Simulation summary

monoclinic HfO$_2$ [P2$_1$/c], Zr dopant on a Hf site next to a Sn dopant on a Hf site, charge -1, spin 1/2, about C1 symmetry, nucleus: O with 1 Zr at 2.02 Å, 1 Hf at 2.10 Å and 1 Sn at 2.10 Å, 2.1 Å from the atom with the most spin | r2SCAN on HSE06 geometries (remark: this charge is never the stable one) | quadrupole coupling eQVzz/h of ¹⁷O -2.64 MHz | net spin on the atom (in its Voronoi cell) 0.064 electrons
NbAl$_3$ [I4/mmm], Nb-site vacancy next to an O interstitial, D022 structure | GGA-PBEsol (remark: not checked against measurements) | formation energy relative to that of O's most stable site (extreme Al-rich limit, where a native defect costs no energy) 0.00 eV | formation energy relative to that of O's most stable site (extreme Nb-rich limit, where a native defect costs no energy) 1.23 eV | formation energy relative to that of O's most stable site (chemical potentials midway between their two extremes) 0.00 eV
S_O near the a-HfO$_2$/monolayer MoS$_2$ interface, 1.2 Å into the amorphous HfO2 from interface 1, at a site bonded to 3 Hf, Fermi level at the VBM of monolayer MoS2, against orthorhombic S8 and O2 molecules | HISS (remark: one site in one model; includes a wider rearrangement of the stack; not checked against measurements) | formation energy (charge +5) -2.77 eV | formation energy (charge +2) 0.30 eV | formation energy (charge +1) 2.04 eV
a 6-layer stack of WSe2 in AbA CaC AbA BcB AbA BcB stacking, sites lettered from the bottom, anions in capitals | rev-vdW-DF2 (remark: not checked against measurements; sensitive to the choice of valence shells) | spacing between the facing atomic planes of layers 1 and 2 (from the bottom) 3.184 Å | spacing between the facing atomic planes of layers 2 and 3 (from the bottom) 3.185 Å | spacing between the facing atomic planes of layers 3 and 4 (from the bottom) 3.184 Å | spacing between the facing atomic planes of layers 4 and 5 (from the bottom) 3.184 Å | spacing between the facing atomic planes of layers 5 and 6 (from the bottom) 3.185 Å
Al2O3 on Al0.25Ga0.75N(0001), N dangling bond (backed by three Al) (charge 0; spin moment 1 μB; 1.3 Å into the Al0.25Ga0.75N from the interface at the N face (000-1) of Al0.25Ga0.75N; nearest its centre are N at 0.0 Å, Al at 1.9 Å and Al at 1.9 Å) in a stack | PBEsol on HSE06 geometries (remark: atoms' shifts narrowly missed their lab check; one small model of the interface; the glass has partly ordered) | initial-state N 1s binding-energy shift caused by the defect (mean over 5 atoms 3.2 Å from the defect's centre) -0.02 eV | initial-state O 1s binding-energy shift caused by the defect (one atom 3.3 Å from the defect's centre) -0.11 eV | initial-state O 1s binding-energy shift caused by the defect (one atom 3.4 Å from the defect's centre) -0.11 eV | initial-state Ga 2p binding-energy shift caused by the defect (one atom 3.6 Å from the defect's centre) -0.01 eV
silanol-terminated SiO$_2$(101) in the α-cristobalite structure, α$_{OH}$ = 4.9 OH/nm² (single silanols only), reaction O-Mn(iPr-amd)* + NH3 → O-Mn(NH2)* + HiPr-amd (co-reactant's ligand exchange; following O-H* + Mn(iPr-amd)2 → O-Mn(iPr-amd)* + HiPr-amd; the grafted Mn is bonded to one O and one OH of the surface; iPr-amd = N,N'-diisopropylacetamidinato), 1.63 nm² cell | r2SCAN+rVV10 | Bader charge of the reacting Mn atom at the transition state 1.45 e | Bader charge of the reacting H atom at the transition state 0.51 e
stibnite Sb2S3 [Pnma], Ag on Sb's site, on the 4c site with 6 S neighbours at a mean 2.84 Å | DD-RSH-CAM (remark: a lower state may be missing; less sure for a partly filled d or f shell) | transition level above valence band (0/-2) 0.55 eV | transition level below conduction band (0/-2) 1.26 eV
Zn$_3$MgSe$_4$ [P$\bar{4}$3m], Hf dopant on a Zn site, an ordered alloy | DD-RSH-CAM (remark: spin-orbit coupling matters here, and is left out; less sure for a partly filled d or f shell) | transition level above valence band (+2/+1) 2.18 eV | transition level below conduction band (+2/+1) 1.19 eV | transition level above valence band (+1/0) 3.25 eV | transition level below conduction band (+1/0) 0.12 eV
gallium zinc oxide (amorphous, 1 Ga per 5 Zn), O atom (of a hydroxyl; neighbours Ga at 1.85 Å (which has 4 O), Zn at 1.93 Å (4 O); H at 1.012 Å; 1.01 Å from the defect) at interstitial H (charge -1; as a hydroxyl; nearest metals Ga at 2.2 Å, Ga at 2.5 Å, Zn at 2.6 Å, Zn at 2.6 Å and Zn at 2.9 Å) | r²SCAN (remark: not checked against measurements; a learned potential made the glass; it may ionize in a larger cell; metals trap two of the electrons, and in HSE06 such forms are almost never as stable as charge +1; without the cell's charged background, about 0.2 eV higher per unit of positive charge; with the core hole its sign may differ) | initial-state O 1s binding-energy shift (relative to its element's mean in the defect-free film) 0.45 eV | initial-state O 1s binding-energy shift (relative to the same atom without the defect) 0.77 eV
atomic H adsorbed on Ru(10-15) precovered with 2.2 tmm per nm², 1.35 nm² cell, tmm: trimethylenemethane | rev-vdW-DF2 (remark: the layer rearranges into a lower form than its reference; the layer has a lower arrangement that the search missed; the search may have missed a lower arrangement of the layer) | shortest bond from adsorbate H to surface Ru 1.81 Å
Na/Nb co-doped BaTiO$_3$ perovskite (2 Na replacing Ba and 2 Nb replacing Ti per 8 f.u.), one quasi-random cell, stress-free, space group Cm, pseudocubic axes a ≤ b ≤ c | PBEsol on r2SCAN+rVV10 geometries (remark: not checked against measurements) | mean Born effective charge of Ti along a 6.64 e | mean Born effective charge of Ti along b 6.64 e | mean Born effective charge of Ti along c 5.61 e | mean Born effective charge of Nb along a 8.12 e | mean Born effective charge of Nb along b 8.12 e | mean Born effective charge of Nb along c 7.63 e
the gas-phase abstraction SnCl2 + CH3 → SnCl + CH3Cl | ωB97X-D3(BJ) | reaction entropy at 298 K and 1 bar -12.6 J/(mol K) | zero-point contribution to the reaction enthalpy 19.0 kJ/mol
bare InP(110) surface, surface P atom (bonded to 3 In, and to Si of the adsorbate; 0.3 Å below the adsorbate-free surface's top heavy atom) beside the adsorbed product of the step Si2Cl6 → SiCl3* + SiCl3* (SiCl3 = trichlorosilyl), coverage 0.68 per nm² | r2SCAN+rVV10 (remark: the product may have lower forms) | shortest bond length P-In 2.59 Å | longest bond length P-In 2.69 Å | bond length P-Si (to the adsorbate) 2.20 Å
amorphous multicomponent oxide with In, Ga and Zn cations in a mole ratio of 1:4:1, In atom (with a share of the trapped electrons; neighbours O at 2.14, 2.21 and 2.22 Å; nearest metal In at 2.86 Å; 5.94 Å from the defect) at interstitial H (charge -1; as a hydroxyl; nearest metals Ga at 2.4 Å, Ga at 2.5 Å, Ga at 2.6 Å, Ga at 3.0 Å and In at 3.1 Å) | r²SCAN (remark: not checked against measurements; a learned potential made the glass; metals trap two of the electrons, and in HSE06 such forms are almost never as stable as charge +1; without the cell's charged background, about 0.2 eV higher per unit of positive charge; with the core hole its sign may differ) | initial-state In 1s binding-energy shift (relative to its element's mean in the defect-free film) 0.36 eV | initial-state In 1s binding-energy shift (relative to the same atom without the defect) -0.31 eV
unsupported (101) nanosheet comprising 6 cationic layers of t-ZrO$_2$ (P42/nmc), indexed on a 3.6 × 3.6 × 5.2 Å cell, bare, doped with 1 Hf for Zr per 45 Å² cell, dopants in the outermost cation layer | LDA on r2SCAN+rVV10 geometries (remark: the same calculation in r2SCAN+rVV10 missed its lab check) | segregation energy from the film's middle (negative if favorable) 0.072 eV per Hf
indium zinc oxide (amorphous, 2 In per 1 Zn), In atom (bonded to 6 O; 3.42 Å from the defect) at an O vacancy (charge +2; the missing O was bonded to 3 In and 1 Zn; nearest metals In at 2.3 Å, In at 2.5 Å, In at 2.6 Å, In at 2.8 Å and Zn at 2.9 Å) | r²SCAN (remark: not checked against measurements; a learned potential made the glass; includes a lasting rearrangement of the glass; without the cell's charged background, about 0.2 eV higher per unit of positive charge; with the core hole its sign may differ) | initial-state In 1s binding-energy shift (relative to its element's mean in the defect-free film) 0.09 eV | initial-state In 1s binding-energy shift (relative to the same atom without the defect) 0.10 eV
free-standing (111) slab of monoclinic (P21/c) HfO$_2$ with 6 cation layers, bare, doped with 1 Ti for Hf per 49 Å² cell, dopants in the outermost cation layer | r2SCAN+rVV10 (remark: this method missed its lab check) | segregation energy from the film's middle (negative if favorable) -0.301 eV per Ti
vitreous Sc$_2$O$_3$, one N2 molecule, at one cell's lowest site, centred 2.19 Å from the nearest atom of the undisturbed glass, closest contact N to O 2.36 Å, at rest | r2SCAN+rVV10 (remark: a learned potential made the glass; bonds of the glass change; for the intact gas, which may also react with the glass) | Bader charge of the molecule -0.19 e | bond length in the molecule 1.119 Å | largest displacement of an atom of the glass 1.05 Å | strain energy of the glass 0.46 eV | strain energy that stays once the gas is removed 0.08 eV
H in place of one Al atom 4.7 Å below the Al(111) surface, H sits at the side of the vacancy, whose formation is included | rev-vdW-DF2 (remark: this method missed its lab check on pure metals) | substitution energy (H taken from gaseous ½ H2, Al returned to solid Al) 0.90 eV
polar orthorhombic (Pca21) Hf$_{0.5}$Zr$_{0.5}$O$_2$ with Y on 3.12% of the cation sites and F on 1.56% of the anion sites, stress-free, one quasi-random Zr16Hf15YO63F cell | r2SCAN+rVV10 | mean static permittivity (at fixed strain) 22.8 | static permittivity along the long axis a (at fixed strain) 19.9 | static permittivity along b (at fixed strain) 24.4 | static permittivity along the polar axis c (at fixed strain) 23.9
LaF$_3$ (0001), ligand transfer F* + HI → I* + HF, which hands I to a top La atom (originally bonded to 9 F), 1.33 nm² cell | transition-state theory on r2SCAN+rVV10 (remark: this method missed its lab check on barriers; a higher saddle may lie on the way; a lower path may exist; other bonds change too; the products lie above the transition state; the saddle may be that of another motion) | log10 of the rate of crossing the barrier in s⁻¹ (from the gas at 1 Torr, per free site, 350 °C) 4.3 | log10 of the rate constant of crossing the barrier in s⁻¹ (from the adsorbed state, 150 °C) 11.5 | log10 of the rate constant of crossing the barrier in s⁻¹ (from the adsorbed state, 250 °C) 11.6 | log10 of the rate constant of crossing the barrier in s⁻¹ (from the adsorbed state, 350 °C) 11.7
reaction of HF with Hf(OH)$_3$–OHf(OH)$_3$ (model compound for HfO$_2$) that cleaves the Hf–O linkage in aqueous solution, 2 further explicit waters, etchant at 1 mol/L, a path on which the metal first binds the new group | PBE0-D3(BJ)/SMD//B3LYP-D4 (remark: this method missed its lab check; the metal has fewer neighbors than in many solids, so may react far more easily than its film; the metal may hold too few waters; ωB97M-V's barriers on metals are below measured ones; forms with a further bridge, which can be much lower, were left out) | Gibbs energy barrier at 25 °C (largest rise from the reactants or any minimum reached first) 44.3 kJ/mol | log10 of the Eyring rate per bond in s⁻¹ (25 °C, 1 mol/L of etchant) 5.0
amorphous Al$_2$O$_3$ on cubic bixbyite In$_2$O$_3$(001), O atom (bonded to 4 Al at 1.85 to 2.11 Å; 4.6 Å from the defect's centre; 5.1 Å into the amorphous Al2O3 from the interface) at an O vacancy (charge 0; 1.9 Å into the amorphous Al2O3 from the interface) in a stack | HSE06 ΔSCF (remark: atoms' shifts narrowly missed their lab check; one small model of the interface; includes this model's interface dipole) | core-level O 1s binding-energy shift (relative to the mean line inside the bixbyite In2O3 without the defect) 1.55 eV
diamond cubic Si [Fd$\bar{3}$m], substitutional Te impurity next to a substitutional Pt impurity, charge +1, spin 1/2, about Cs symmetry, nucleus: Te with 3 Si at 2.57 Å and 1 Pt at 2.59 Å, part of the defect, 2.59 Å from the atom with the most spin | DD-PBE0 on HSE06 geometries (remark: rough, as it's sensitive to the k-mesh; the isotropic part lacks core polarization) | isotropic ¹²⁵Te hyperfine coupling a 77.6 MHz | axial ¹²⁵Te hyperfine coupling b (A∥ = a + 2b) 4.97 MHz
amorphous multicomponent oxide with In, Ga and Zn cations in a mole ratio of 3:1:2, Zn atom (neighbours O at 2.00, 2.03, 2.07, 2.08 and 2.08 Å; nearest metal Zn at 2.95 Å; 2.66 Å from the defect) at interstitial H (charge +1; as a hydroxyl; nearest metals Zn at 2.4 Å, Zn at 2.5 Å, Zn at 2.7 Å, Zn at 2.8 Å and Ga at 3.1 Å) | r2SCAN ΔSCF (remark: not checked against measurements; a learned potential made the glass; without the cell's charged background, about 0.2 eV higher per unit of positive charge) | core-level Zn 2p binding-energy shift (relative to its element's mean in the defect-free film) -0.08 eV
0°-aligned MgCl$_2$-on-GaS heterobilayer in the AbbA CaB registry, sites lettered from the bottom, anions in capitals, strained to a common lattice | r2SCAN+rVV10 (remark: not checked against measurements) | calculated band gap 2.71 eV
Mo(110) with no preadsorbed species, band of the Al-C stretch of CH3 bonded to Al (mixed with the rock of CH3 bonded to Al; one mode per cell) at the reacting site after the step AlMe2(OiPr) → AlMe(OiPr)* + Me*, 1.1 nm² cell | r2SCAN+rVV10 (remark: not checked against measurements; the product may have lower forms) | infrared intensity (per cell, field normal to the surface) 7.7 km/mol
reaction Zr(cyclo[C(CH2)CHCHCHCH])(MeCp)* → Zr(MeCp)* + cyclo[C(CH2)CHCHCHCH]* on Si-terminated ZrSi2(021) (axes c < a < b) | harmonic transition-state theory on rev-vdW-DF2 (remark: this method missed its lab check on barriers; a lower path, on which other bonds change too, may exist; only an estimate, as no saddle converged) | log10 of the forward rate constant in s⁻¹ (200 °C) -2.3 | log10 of the forward rate constant in s⁻¹ (300 °C) 0.6 | log10 of the forward rate constant in s⁻¹ (400 °C) 2.6 | log10 of the backward rate constant in s⁻¹ (300 °C, per site at unit coverages) -4.5
AlNb$_3$ [Pm$\bar{3}$n], Al randomly substituted for Nb, 6.2 per 100 lattice sites, or 8% of the Nb sites, atoms at rest, averaged over directions | LDA + Kubo-Greenwood on PBEsol geometries | residual resistivity 73.7 μΩ cm | residual resistivity per defect concentration 12 μΩ cm per % of sites
indium zinc oxide (amorphous, 1 In per 5 Zn), O atom (bonded to 4 Zn; 2.57 Å from the defect) at an O vacancy (charge 0; the missing O was bonded to 2 In and 2 Zn; nearest metals In at 1.7 Å, Zn at 1.9 Å, Zn at 2.1 Å, In at 2.9 Å and Zn at 3.2 Å) | LAK on r2SCAN geometries (remark: such values missed their lab check; a learned potential made the glass; it may ionize in a larger cell) | quadrupole coupling C_Q of ¹⁷O 1.87 MHz
stepped V(110) surface with a single Bi adatom at a close-packed step | RPBE (remark: the same calculation in r2SCAN+rVV10 missed its lab check on metal adatoms; the adatom is metastable, as it's lower once it enters or rearranges the surface; the program warned about an electronic state) | adsorption energy at the step's foot, from the free atom (negative if bound) -4.103 eV
polar orthorhombic (Pca21) ZrO2 with Nd on 6.25% of the cation sites and compensating vacancies on 1.56% of the O sites, (001) film at -2% biaxial strain, one quasi-random Zr30Nd2O63 cell, lowest unconstrained path found for polarization reversal in 32 formula units | HSE06 on r2SCAN+rVV10 geometries (remark: not checked against measurements) | switching barrier 39.4 meV per formula unit